{"formula": "CaY2Se4", "sg": "Imma", "xc": "r2SCAN", "formation energy [eV/atom]": -2.2}
{"formula": "Cd5ZnSe2Te4", "sg": "P3m1", "case": "point defect Br_Te (site 2 of 4), 1 in 16", "xc": "HSE06", "calculated widest gap near the Fermi level [eV]": 0.857, "calculated gap between filled and empty levels [eV]": 0.000}
{"formula": "ordered Rb2S0.5Se0.5 (101)", "sg": "P4/mmm", "case": "4.5 Å film", "xc": "HSE06", "ionization energy [eV]": 3.4}
{"formula": "NbMo4", "sg": "I4/m", "xc": "r2SCAN", "density of states within about 0.2 eV of the Fermi level [states/eV per atom]": 0.497}
{"formula": "wurtzite GaP", "sg": "P63mc", "case": "point defect Ni_Ga, 1 in 18", "xc": "r2SCAN+rVV10", "remark": "doubtful", "substitution energy [eV]": 1.8}
{"formula": "FeCu2Al4", "sg": "I4/mmm", "xc": "r2SCAN", "volume [Å³/atom]": 14}
{"formula": "Rh2MoO6", "sg": "P42/mnm", "case": "(001) surface, 9.0 Å film", "xc": "PBEsol", "work function [eV]": 4.4}
{"formula": "Al3PAs2", "sg": "Pm", "case": "neutral point defect P_Al (site 3 of 6), 48-atom cell, from the pure elements", "xc": "LDA", "remark": "doubtful: it includes the strain energy of another functional's geometry", "formation energy [eV]": 2.8}
{"formula": "ordered Ga0.5Al0.5As0.5Sb0.5 (010)", "sg": "Pmc21", "case": "14.4 Å film", "xc": "HSE06", "ionization energy [eV]": 5.0}
{"formula": "ordered LaAl0.5Ga0.5O3", "sg": "P21/c", "xc": "r2SCAN", "highest zone-centre vibration of the computed cell [cm⁻¹]": 745.5, "energy of mixing from LaGaO3 and LaAlO3 in the Pnma structure [meV/atom]": 4.150}
{"formula": "RbAg3Te2 (110)", "sg": "C2/m", "case": "8.7 Å film", "xc": "HSE06", "electron affinity [eV]": 2.7}
{"formula": "ScTi3Co4Ni4", "sg": "Cm", "xc": "SOGGA", "remark": "doubtful: it includes the strain energy of another functional's geometry", "formation energy [eV/atom]": -0.3}
{"formula": "Sc3Zn2Ga", "sg": "P4/mmm", "case": "neutral point defect V_Sc (next to 4 Ga and 4 Zn), 24-atom cell", "xc": "PBEsol", "density of states within about 0.4 eV of the Fermi level [states/eV per atom]": 0.796}
{"formula": "In5GaN4As2", "sg": "P1", "case": "P substituting for As (next to 1 Ga and 3 In), 1 in 4", "xc": "HSE06", "substitution energy [eV]": -0.3}
{"formula": "CaPd3Ti4O12", "sg": "Im-3", "case": "point defect Sb_Ti, 1 in 8", "xc": "r2SCAN", "lattice constant a [Å]": 7.534, "mean distance from the doped site to its 6 nearest neighbours [Å]": 1.986, "change in volume per atom [%]": 1.162}
{"formula": "ordered GeS0.5Se0.25Te0.25", "sg": "R3m", "case": "neutral point defect Se_Te, 32-atom cell, from the pure elements", "xc": "PET-MAD-S 1.6 (machine-learned potential)", "formation energy [eV]": -0.4}
{"formula": "Ni7Cu2 (11-20)", "sg": "P-31m", "case": "8.5 Å film", "xc": "HSE06", "calculated band gap [eV]": 0.0}
{"formula": "VPd3", "sg": "Pm-3m", "case": "Lu substituting for V, 1 in 8", "xc": "HSEsol", "density of states within about 0.4 eV of the Fermi level [states/eV per atom]": 0.459, "spin polarisation near the Fermi level [%]": 44.01, "net spin moment of the cell [μB]": 11.07, "largest spin moment on one atom [μB]": 1.920}
{"formula": "CaMgPt2Al2", "sg": "P-3m1", "xc": "BEEF-vdW", "remark": "doubtful", "density of states within about 0.4 eV of the Fermi level [states/eV per atom]": 0.383}
{"formula": "CuGa2AsSe2", "sg": "Cmc21", "case": "(100) surface, 11.9 Å film", "xc": "PET-OMAD-S (machine-learned potential)", "surface energy [J/m2]": 0.3}
{"formula": "TiCoGe", "sg": "Pnma", "xc": "r2SCAN+rVV10", "density of states within about 0.4 eV of the Fermi level [states/eV per atom]": 0.702}
{"formula": "LaSbO4", "sg": "C2/c", "case": "point defect Sr_La, 1 in 8", "xc": "r2SCAN+rVV10", "substitution energy [eV]": 4.2}
{"formula": "BaZrP2", "sg": "C2/m", "xc": "rev-vdW-DF2", "density of states within about 0.4 eV of the Fermi level [states/eV per atom]": 0.225}
{"formula": "Ba2AgO4", "sg": "I4/mmm", "case": "(001) surface, 19.3 Å film", "xc": "HSE12s", "remark": "doubtful: it includes the strain energy of another functional's geometry", "surface energy [J/m2]": 0.5}
{"formula": "VMo4Ge3", "sg": "I4/mcm", "xc": "r2SCAN", "volume [Å³/atom]": 15}
{"formula": "ordered Mg0.5Hg0.25Zn0.25Se0.5S0.5", "sg": "C2", "xc": "WC", "bulk modulus [GPa]": 57}
{"formula": "MnFe4Co2", "sg": "Fmm2", "xc": "r2SCAN", "density of states within about 0.4 eV of the Fermi level [states/eV per atom]": 0.673, "spin polarisation near the Fermi level [%]": 2.43, "largest spin moment on one atom [μB]": 2.864}
{"formula": "Pt5Al (10-10)", "sg": "P-62m", "case": "12.4 Å film", "xc": "r2SCAN+SOC", "work function [eV]": 5.3}
{"formula": "Mg2RuSn", "sg": "P63/mmc", "xc": "HSE06", "calculated band gap [eV]": 0.0}
{"formula": "Ru2NiCuAl4 (100)", "sg": "I4mm", "case": "10.0 Å film", "xc": "HSE12s", "work function [eV]": 4.9}
{"formula": "MnSi2", "sg": "I4/mmm", "case": "(001) surface, 14.6 Å film", "xc": "PBEsol", "work function [eV]": 4.6}
{"formula": "L10 CoPt", "sg": "P4/mmm, tetragonal", "case": "Na at the Co position, 1 in 16", "xc": "HISS", "density of states within about 0.4 eV of the Fermi level [states/eV per atom]": 0.320, "spin polarisation near the Fermi level [%]": -39.70, "net spin moment of the cell [μB]": 38.38, "largest spin moment on one atom [μB]": 2.464}